Simulation summary

Crystal; Symmetry; System; Functional; Remark; Result
reaction Ru(acac)2(CO)2* → Ru(CH3C(O)CHC(CH2)O)(acac)(CO)2* + H* on Ru(10-15) precovered with 8.9 H per nm²; -; 1.69 nm² cell, acac: acetylacetonate; harmonic transition-state theory on RPBE//rev-vdW-DF2; "any barrier to entering the layer is left out; may be too fast, as any rise to the separated fragments isn't counted"; base-10 logarithm of the reaction probability per incident gas molecule at 300 °C, if not blocked by the layer -29.1
CoSi2; Fm-3m, cubic; solute Fe atoms, element-rich limits at μi = μi(pure element) or where a vacancy formation energy reaches zero, other compounds neglected; PBEsol on r2SCAN geometries; "the same calculation in r2SCAN missed its lab check; this route is in doubt"; "equilibrium activation energy for diffusion by the Co vacancy mechanism, relative to its most stable site (Co-rich limit) 6.23 eV; activation energy for Co-vacancy-mediated diffusion at equilibrium under Si-rich conditions, referenced to the most stable site 2.89 eV"
MoSi2; I4/mmm, tetragonal; diffusion of interstitial Cl, along the migration path, Cl displaces a host Si atom and occupies its site; PBEsol on rescaled r2SCAN geometries; not checked against measurements; "Em in the (001) plane (w/o ZPE) 1.50 eV; migration energy Em within the (001) plane including r2SCAN ZPE 1.47 eV"
the aqueous cleavage of the Si-Si bond of SiH3-SiH3 (a cluster model of silicon) by HF; -; 4 further explicit waters, etchant at 1 mol/L, associative path; ωB97M-V/C-PCM//B3LYP-D4; this method missed its lab check; "ΔG(separated reactants → reactant complex) at 25 °C 34.1 kJ/mol; first transition-state Gibbs energy referenced to infinitely separated reactants (silicon–fluorine bond formation and 2 hydrogen transfers, 25 °C) 98.1 kJ/mol; Gibbs free energy of the intermediate (adduct) relative to the separated reactants at 25 °C 92.5 kJ/mol; relative Gibbs energy of the post-reaction complex (25 °C, separated reactants as zero) -57.7 kJ/mol"
silicon (100) surface in the 2×1 reconstruction with one chlorine atom at each end of every dimer; -; "etch step (*Si)2(*SiCl)SnCl → the surface without it + SnCl2(g) (SnCl2 leaving, with its neighbour's Cl; Sn in place of the reacting Si atom), 1.18 nm² surface cell"; transition-state theory on RPBE//r2SCAN+rVV10; "r2SCAN+rVV10 missed its lab check on barriers; a structure isn't fully relaxed; for the first to leave a perfect terrace; the saddle may be that of another motion"; "common logarithm of the barrier-crossing rate coefficient in s⁻¹ at 25 °C -40.8; common logarithm of the barrier-crossing rate coefficient in s⁻¹ at 250 °C -16.8; common logarithm of the barrier-crossing rate coefficient in s⁻¹ at 600 °C -4.0"
H interstitial in amorphous In-Ti-O (In:Ti = 5:1); -; realization no. 1 of the 155-atom cell; DD-PBE0; "a learned potential made the glass; not checked against measurements"; "E_CBM − ε(+1/-1) for the lowest-energy site at each q (hydride only at q = -1) -0.61 eV; (+1/-1) charge transition level below the conduction band minimum, between the most stable site of each charge state -0.15 eV"
amorphous multicomponent oxide with In, Ga and Zn cations in a mole ratio of 2:3:1; -; "15 non-hydroxyl O atoms (those within 4 Å of the defect) at interstitial H (charge -1; as a hydroxyl; nearest metals Ga at 2.6 Å, Ga at 2.6 Å, Ga at 2.8 Å, Ga at 3.4 Å and Zn at 3.4 Å)"; r2SCAN; "not checked against measurements; a learned potential made the glass; it may ionize in a larger cell; metals trap two of the electrons, and in HSE06 such forms are almost never as stable as charge +1; without the cell's charged background, about 0.2 eV higher per unit of positive charge"; initial-state ⟨EB(defect) − EB(no defect)⟩ for the O 1s level of the same atoms -0.04 eV
2H-AlN; -; V_N-Ge_Al pair, charge -1, spin 1/2, about Cs symmetry, nucleus: Al with 4 N at 1.86 to 1.90 Å, 5.27 Å from the atom with the most spin, mean of 2 alike; HSE06; this charge is never the stable one; "spin-up minus spin-down electron count in the atom's Voronoi cell 0.007 electrons; site-projected net spin of s character (PAW sphere) 0.002 electrons; local p-channel spin population (PAW-sphere projection) 0.003 electrons; atomic d spin population ρd (PAW sphere) 0.002 electrons"